First-principles data

Compound; Symmetry; Case; Theory; Remark; Result
BaAu5; P6/mmm; (10-10) surface, 12.0 Å film; r2SCAN+rVV10; doubtful; DOS near EF (about ±0.2 eV) 0.372 states/eV per atom
SrRuFeGe2; I-4m2; (100) surface, 6.1 Å film; r2SCAN meta-GGA; -; "DOS near EF (about ±0.2 eV) 0.540 states/eV per atom; spin polarization around the Fermi energy -11.73 %; maximum site-projected spin moment 2.982 μB"
Ir2Rh; I41/amd; (001) surface, 5.7 Å film; HSE06 hybrid DFT; -; DOS near EF (about ±0.2 eV) 1.039 states/eV per atom
V5Cr3; -; (110) film, about 8 Å thick, with Ti for the outermost Cr; MS1; doubtful; DOS near EF (about ±0.2 eV) 1.283 states/eV per atom
Ta8Nb3(100) surface; C2/m; 7.7 Å film; HSE06 hybrid DFT; -; DOS near EF (about ±0.2 eV) 0.884 states/eV per atom
Ti3Ir; Immm; -; DFT (PBEsol); -; "DOS near EF (about ±0.2 eV) 1.044 states/eV per atom; mean magnitude of the group velocity on the Fermi surface 2.814 10⁵ m/s; G_VRH 82.14 GPa; modulus of elasticity (Hill average) 212.9 GPa; Poisson's ratio (Voigt–Reuss–Hill average) 0.296; vL (polycrystal) 5.552 km s⁻¹"
HfZr2N; R-3m; (11-20) surface, 4.8 Å film; HLE17; -; DOS near EF (about ±0.2 eV) 1.117 states/eV per atom
BaPtZn3(110) surface; Cmc21; 8.1 Å film; HSE06 hybrid DFT; doubtful; DOS near EF (about ±0.2 eV) 0.243 states/eV per atom
Hf2Ni2Zn3(100) surface; C2/m; 8.2 Å film; vdW-DF-C09; -; DOS near EF (about ±0.2 eV) 0.767 states/eV per atom
FePd2Ni6(001) surface; C2/m; 10.8 Å film; DFT (PBEsol); -; "DOS near EF (about ±0.2 eV) 1.192 states/eV per atom; spin polarization around the Fermi energy -72.67 %; maximum site-projected spin moment 2.926 μB"
SrCaAu2Sn2(11-20) surface; P-3m1; 7.2 Å film; r2SCAN meta-GGA; -; DOS near EF (about ±0.2 eV) 0.484 states/eV per atom
Y7Pd2S2(010) surface; Imm2; 14.9 Å film; HSE06 hybrid DFT; -; DOS near EF (about ±0.2 eV) 0.840 states/eV per atom
AgSnBi(100) surface; I4mm; 5.0 Å film; r2SCAN meta-GGA; doubtful; DOS near EF (about ±0.2 eV) 0.366 states/eV per atom
CaIrB(100) surface; C2/m; 10.4 Å film; r2SCAN meta-GGA; -; DOS near EF (about ±0.2 eV) 0.302 states/eV per atom
Nb5Ru6Pt(001) surface; Immm; 6.3 Å film; r2SCAN meta-GGA; -; DOS near EF (about ±0.2 eV) 1.026 states/eV per atom
NbW2Mo(110) surface; Fm-3m; 4.5 Å film; r2SCAN+SOC; -; DOS near EF (about ±0.2 eV) 0.953 states/eV per atom
HfZrMo(100) surface; I4mm; 8.4 Å film; HSE06 hybrid DFT; -; DOS near EF (about ±0.2 eV) 0.877 states/eV per atom
Ti4AuZn; P4/mmm; -; HSE06 hybrid DFT; -; DOS near EF (about ±0.2 eV) 0.457 states/eV per atom
CoAg3Al3; R3m; -; DFT (PBEsol); -; "DOS near EF (about ±0.2 eV) 0.503 states/eV per atom; maximum site-projected spin moment 0.931 μB"
SrRhGa3(100) surface; I4mm; 8.7 Å film; rev-vdW-DF2; -; DOS near EF (about ±0.2 eV) 0.629 states/eV per atom
WCoNi2; I4/mmm; (100) surface, 3.5 Å film; DFT (PBEsol); -; DOS near EF (about ±0.2 eV) 1.410 states/eV per atom
Fe5B2; Cmmm; -; AM05; -; "DOS near EF (about ±0.2 eV) 0.629 states/eV per atom; spin polarization around the Fermi energy -13.99 %; maximum site-projected spin moment 2.464 μB"
NbRh4Al5; P4/mmm; (110) surface, 6.3 Å film; r2SCAN meta-GGA; -; DOS near EF (about ±0.2 eV) 0.584 states/eV per atom
Sc4Cu2ZnAl; R-3m; -; r2SCAN+rVV10; -; DOS near EF (about ±0.2 eV) 0.695 states/eV per atom
TaMnRuGa(110) surface; F-43m; 4.3 Å film; r2SCAN meta-GGA; -; "DOS near EF (about ±0.2 eV) 0.534 states/eV per atom; spin polarization around the Fermi energy -23.58 %; maximum site-projected spin moment 3.347 μB"
SmPdP(11-20) surface; P63/mmc; 4.1 Å film; r2SCAN meta-GGA; -; "DOS near EF (about ±0.2 eV) 1.519 states/eV per atom; spin polarization around the Fermi energy 47.55 %; maximum site-projected spin moment 5.442 μB"
Cr4Al; -; (110) film, about 9 Å thick ({310} on the underlying cubic axes); SOGGA; -; DOS near EF (about ±0.2 eV) 0.743 states/eV per atom
SrCuO2; -; (100) film, about 9 Å thick, with Zn for the outermost Cu; optB88-vdW; -; "DOS near EF (about ±0.2 eV) 0.270 states/eV per atom; maximum site-projected spin moment 0.000 μB"
Pt2Pd4In(110) surface; C2/m; 10.7 Å film; WC; -; DOS near EF (about ±0.2 eV) 1.217 states/eV per atom
DyAgSn; P63mc; -; SCAN+rVV10; doubtful; DOS near EF (about ±0.2 eV) 1.625 states/eV per atom
HfTi2Ge2; P4/mbm; (100) surface, 10.4 Å film; r2SCAN+SOC; -; DOS near EF (about ±0.2 eV) 0.877 states/eV per atom
CaGa2Al; Pnma; (001) surface, 11.2 Å film; r2SCAN meta-GGA; -; DOS near EF (about ±0.2 eV) 0.288 states/eV per atom